1. C$_{19}$H$_{13}$BrO$_{3}$S [P$\bar{1}$], nitrogen-for-oxygen substitution, site 2i at 0.28 0.72 0.01: r2SCAN+rVV10 with HSE06 band edges transition level above valence band (0/-1) 1.49 eV, transition level below conduction band (0/-1) 2.03 eV
2. SrSiS$_{3}$(001) surface [C2/m], SrS$_{3}$-terminated, with 2 Si beneath, from the bulk band edges: hybrid DFT (HSE06) ionization potential 5.73 eV
3. Nb$_{5}$Ga(110) surface [Cmmm], Ga-terminated, with Nb beneath: DFT (r2SCAN) work function 4.44 eV
4. NaNdO2 [I41/amd], (101) surface, ending in Na over O, from the bulk band edges: hybrid DFT (HSE06) (remark: 4f levels left out) ionization potential 5.45 eV
5. D019 ZrNi3 [P63/mmc], neutral Zr vacancy, Zr-rich: DFT (r2SCAN) (remark: ends as Ni on Zr's site beside a vacancy of Ni) unrelaxed formation energy 5.11 eV
6. Sm3Ir2Si2 [Cmcm], neutral Si vacancy, Si-rich: DFT (r2SCAN) unrelaxed formation energy 3.31 eV, change of net moment without 4f moments 0.0 μB
7. LaV2O6(IO3) [Pbcm], interstitial O: r2SCAN with HSE06 band edges (remark: further charges may be stable) unpaired electrons (charge +4) 2, unpaired electrons (charge +2) 0.00, unpaired electrons (charge 0) 0.00, unpaired electrons (charge -2) 0.00
8. Na$_{3}$YBr$_{6}$(010) surface [P2$_{1}$/c], terminated by a half layer of Br, with a half layer of Br, Na, Br, NaY, Br, Na, 2 Br, 2 Br and Na beneath, from the bulk band edges: r2SCAN+rVV10 electron affinity 2.60 eV
9. CaCu$_{2}$S$_{2}$ [P$\bar{3}$m1], native sulfur interstitial, in the growth that favours it most: r2SCAN with HSE06 band edges (remark: further charges may be stable) formation energy with Fermi level in mid gap 2.83 eV
10. GdCuO2 [P63/mmc], (10-10) surface, ending in CuO2 over 2 Gd, from the bulk band edges: DFT (r2SCAN) ionization potential 5.15 eV
11. monoclinic ZnSiO$_{3}$ pyroxene, chromium-for-zinc substitution, site 4e at 0 0.77 0.25, in the growth that favours it most: r2SCAN with HSE06 band edges formation energy with Fermi level in mid gap 0.56 eV
12. monoclinic HfO$_{2}$, calcium–indium defect pair (Ca$_{Hf}$–In$_{Hf}$): hybrid DFT (HSE06) net spin moment (charge -3) 0 μB